Simulation summary

formula & symmetry & method & result \\
\hline
ordered SrTa0.5Nb0.5O3 & No. 225 & DFT (r2SCAN) & unscreened intraband plasma energy 4.80 eV; lowest bulk plasmon energy 2.21 eV; width Δ(ħω) of the transparency band above the plasmon 0.21 eV; −ε_1/ε_2 at 633 nm 1.7; solar absorptance of an opaque sample 39 %; light transmittance τ_v of a 10 nm layer 91 % \\
La4P3Cl & Cmmm & r²SCAN+rVV10 & unscreened intraband plasma energy 3.75 eV; minimum unscreened ħω_p over polarizations 3.43 eV; lowest bulk plasmon energy 1.43 eV; width Δ(ħω) of the transparency band above the plasmon 0.03 eV; solar absorptance of an opaque sample 61 %; light transmittance τ_v of a 10 nm layer 62 % \\
YCu2Si2 & No. 139 & DFT (r2SCAN) & unscreened intraband plasma energy 5.07 eV; lowest bulk plasmon energy 16.62 eV; solar absorptance of an opaque sample 46 %; light transmittance τ_v of a 10 nm layer 28 %; hyperbolic bandwidth 0.00 eV; average interband ε₂ between 800 and 2500 nm 19 \\
Mn2TaAl & P4/mmm & DFT (r2SCAN) & unscreened intraband plasma energy 4.44 eV; minimum unscreened ħω_p over polarizations 4.10 eV; lowest bulk plasmon energy 19.62 eV; solar absorptance of an opaque sample 46 %; light transmittance τ_v of a 10 nm layer 26 %; hyperbolic bandwidth 0.00 eV \\
SrIn6 & No. 125 & DFT (r2SCAN) & unscreened intraband plasma energy 3.76 eV; minimum unscreened ħω_p over polarizations 3.02 eV; lowest bulk plasmon energy 10.89 eV; −ε_1/ε_2 at 633 nm 0.28; solar absorptance of an opaque sample 32 %; light transmittance τ_v of a 10 nm layer 13 % \\
MgZrPtCu & No. 216 & DFT (r2SCAN) & unscreened intraband plasma energy 4.74 eV; lowest bulk plasmon energy 13.47 eV; solar absorptance of an opaque sample 44 %; light transmittance τ_v of a 10 nm layer 32 %; average interband ε₂ between 800 and 2500 nm 28 \\
Y3Ag5Al6 & Immm & DFT (r2SCAN) & unscreened intraband plasma energy 3.76 eV; minimum unscreened ħω_p over polarizations 2.67 eV; lowest bulk plasmon energy 13.32 eV; −ε_1/ε_2 at 633 nm 0.31; solar absorptance of an opaque sample 39 %; light transmittance τ_v of a 10 nm layer 25 % \\
Nb5Mn4Fe & No. 123 & DFT (r2SCAN) & unscreened intraband plasma energy 3.99 eV; minimum unscreened ħω_p over polarizations 3.64 eV; lowest bulk plasmon energy 11.16 eV; solar absorptance of an opaque sample 39 %; light transmittance τ_v of a 10 nm layer 10 %; hyperbolic bandwidth 0.00 eV \\
CaRh3Si2 & No. 191 & DFT (r2SCAN) & unscreened intraband plasma energy 5.80 eV; minimum unscreened ħω_p over polarizations 3.26 eV; lowest bulk plasmon energy 18.72 eV; −ε_1/ε_2 at 633 nm 0.28; solar absorptance of an opaque sample 38 %; light transmittance τ_v of a 10 nm layer 29 % \\
Sr2Pd2Al & No. 15 & DFT (r2SCAN) & unscreened intraband plasma energy 2.64 eV; minimum unscreened ħω_p over polarizations 1.98 eV; lowest bulk plasmon energy 7.48 eV; −ε_1/ε_2 at 633 nm 0.69; solar absorptance of an opaque sample 37 %; light transmittance τ_v of a 10 nm layer 39 % \\
Y3SiTe2 & No. 71 & r²SCAN+rVV10 & unscreened intraband plasma energy 3.68 eV; minimum unscreened ħω_p over polarizations 3.26 eV; lowest bulk plasmon energy 1.08 eV; width Δ(ħω) of the transparency band above the plasmon 0.04 eV; solar absorptance of an opaque sample 62 %; light transmittance τ_v of a 10 nm layer 42 % \\
Tb3Cu4Sn4 & No. 71 & DFT (r2SCAN) & unscreened intraband plasma energy 3.15 eV; minimum unscreened ħω_p over polarizations 2.49 eV; lowest bulk plasmon energy 14.25 eV; solar absorptance of an opaque sample 50 %; light transmittance τ_v of a 10 nm layer 24 %; hyperbolic bandwidth 0.00 eV \\
MgCrZn4 & No. 216 & DFT (r2SCAN) & unscreened intraband plasma energy 4.50 eV; lowest bulk plasmon energy 13.21 eV; solar absorptance of an opaque sample 39 %; light transmittance τ_v of a 10 nm layer 13 %; average interband ε₂ between 800 and 2500 nm 37 \\
La6Mg2ON & No. 225 & r²SCAN+rVV10 & unscreened intraband plasma energy 4.13 eV; lowest bulk plasmon energy 5.59 eV; −ε_1/ε_2 at 633 nm 0.50; solar absorptance of an opaque sample 40 %; light transmittance τ_v of a 10 nm layer 29 %; average interband ε₂ between 800 and 2500 nm 21 \\
Mg3RhIn3 & P63/mmc & DFT (r2SCAN) & unscreened intraband plasma energy 5.07 eV; minimum unscreened ħω_p over polarizations 4.68 eV; lowest bulk plasmon energy 12.05 eV; −ε_1/ε_2 at 633 nm 0.49; solar absorptance of an opaque sample 30 %; light transmittance τ_v of a 10 nm layer 19 % \\
V2Re & No. 139 & DFT (r2SCAN) & unscreened intraband plasma energy 6.01 eV; minimum unscreened ħω_p over polarizations 5.55 eV; lowest bulk plasmon energy 12.55 eV; solar absorptance of an opaque sample 38 %; light transmittance τ_v of a 10 nm layer 16 %; hyperbolic bandwidth 0.00 eV \\
Mo5SiP2 & No. 71 & DFT (r2SCAN) & unscreened intraband plasma energy 3.41 eV; minimum unscreened ħω_p over polarizations 2.36 eV; lowest bulk plasmon energy 23.57 eV; solar absorptance of an opaque sample 43 %; light transmittance τ_v of a 10 nm layer 21 %; hyperbolic bandwidth 0.00 eV \\
Pt2Zn3Ge2 & No. 194 & DFT (r2SCAN) & unscreened intraband plasma energy 5.52 eV; minimum unscreened ħω_p over polarizations 4.02 eV; lowest bulk plasmon energy 15.68 eV; −ε_1/ε_2 at 633 nm 0.26; solar absorptance of an opaque sample 34 %; light transmittance τ_v of a 10 nm layer 22 % \\
V3PtC & No. 74 & DFT (r2SCAN) & unscreened intraband plasma energy 2.27 eV; lowest bulk plasmon energy 11.07 eV; solar absorptance of an opaque sample 42 %; light transmittance τ_v of a 10 nm layer 20 %; average interband ε₂ between 800 and 2500 nm 46 \\
Y2MgZn3 & P-3m1 & DFT (r2SCAN) & unscreened intraband plasma energy 3.21 eV; minimum unscreened ħω_p over polarizations 3.02 eV; lowest bulk plasmon energy 12.90 eV; solar absorptance of an opaque sample 41 %; light transmittance τ_v of a 10 nm layer 25 %; hyperbolic bandwidth 0.00 eV \\
La2Pd2Si & No. 71 & DFT (r2SCAN) & unscreened intraband plasma energy 2.70 eV; minimum unscreened ħω_p over polarizations 2.35 eV; lowest bulk plasmon energy 12.29 eV; solar absorptance of an opaque sample 48 %; light transmittance τ_v of a 10 nm layer 24 %; hyperbolic bandwidth 0.00 eV \\
YMgRu & No. 189 & DFT (r2SCAN) & unscreened intraband plasma energy 2.84 eV; minimum unscreened ħω_p over polarizations 2.70 eV; lowest bulk plasmon energy 8.91 eV; −ε_1/ε_2 at 633 nm 0.15; solar absorptance of an opaque sample 36 %; light transmittance τ_v of a 10 nm layer 18 % \\
Zr5Ge3Si & No. 193 & DFT (r2SCAN) & unscreened intraband plasma energy 3.12 eV; minimum unscreened ħω_p over polarizations 2.31 eV; lowest bulk plasmon energy 17.67 eV; solar absorptance of an opaque sample 47 %; light transmittance τ_v of a 10 nm layer 23 %; hyperbolic bandwidth 0.00 eV \\
YZrPt2 & P21/m & DFT (r2SCAN) & unscreened intraband plasma energy 3.49 eV; minimum unscreened ħω_p over polarizations 3.24 eV; lowest bulk plasmon energy 12.68 eV; solar absorptance of an opaque sample 43 %; light transmittance τ_v of a 10 nm layer 31 %; hyperbolic bandwidth 0.00 eV \\
MgAg3Sn2 & No. 63 & DFT (r2SCAN) & unscreened intraband plasma energy 5.48 eV; minimum unscreened ħω_p over polarizations 5.03 eV; lowest bulk plasmon energy 10.60 eV; −ε_1/ε_2 at 633 nm 0.98; solar absorptance of an opaque sample 24 %; light transmittance τ_v of a 10 nm layer 19 % \\
TaAlGe & No. 43 & DFT (r2SCAN) & unscreened intraband plasma energy 4.37 eV; minimum unscreened ħω_p over polarizations 4.32 eV; lowest bulk plasmon energy 19.10 eV; solar absorptance of an opaque sample 51 %; light transmittance τ_v of a 10 nm layer 25 %; hyperbolic bandwidth 0.00 eV \\
Mg4Rh3Ag & No. 139 & DFT (r2SCAN) & unscreened intraband plasma energy 5.37 eV; minimum unscreened ħω_p over polarizations 4.97 eV; lowest bulk plasmon energy 13.92 eV; −ε_1/ε_2 at 633 nm 0.54; solar absorptance of an opaque sample 36 %; light transmittance τ_v of a 10 nm layer 31 % \\
SrCuF6 & No. 166 & DFT (r2SCAN) & unscreened intraband plasma energy 1.70 eV; minimum unscreened ħω_p over polarizations 1.42 eV; lowest bulk plasmon energy 1.07 eV; width Δ(ħω) of the transparency band above the plasmon 0.13 eV; solar absorptance of an opaque sample 80 %; light transmittance τ_v of a 10 nm layer 75 % \\
Ca2LaRh2 & No. 71 & DFT (r2SCAN) & unscreened intraband plasma energy 3.22 eV; minimum unscreened ħω_p over polarizations 2.53 eV; lowest bulk plasmon energy 10.48 eV; solar absorptance of an opaque sample 47 %; light transmittance τ_v of a 10 nm layer 22 %; hyperbolic bandwidth 0.00 eV \\
Ti3CrCo2 & No. 65 & DFT (r2SCAN) & unscreened intraband plasma energy 4.21 eV; minimum unscreened ħω_p over polarizations 3.85 eV; lowest bulk plasmon energy 16.20 eV; solar absorptance of an opaque sample 44 %; light transmittance τ_v of a 10 nm layer 19 %; hyperbolic bandwidth 0.00 eV \\
ordered W0.5Mo0.5C & No. 44 & DFT (r2SCAN) & unscreened intraband plasma energy 1.66 eV; minimum unscreened ħω_p over polarizations 1.08 eV; solar absorptance of an opaque sample 50 %; light transmittance τ_v of a 10 nm layer 23 %; hyperbolic bandwidth 0.00 eV; average interband ε₂ between 800 and 2500 nm 20 \\
SrLa2B18 & No. 123 & DFT (r2SCAN) & unscreened intraband plasma energy 4.50 eV; minimum unscreened ħω_p over polarizations 3.61 eV; lowest bulk plasmon energy 1.57 eV; width Δ(ħω) of the transparency band above the plasmon 0.45 eV; solar absorptance of an opaque sample 55 %; light transmittance τ_v of a 10 nm layer 68 % \\